DFT results

| formula | symmetry | functional | mean electronic relative permittivity | long-wavelength refractive index (mean over directions) |
|---|---|---|---|---|
| Na6Al2As3P | Cm | r²SCAN | 6.233 | 2.497 |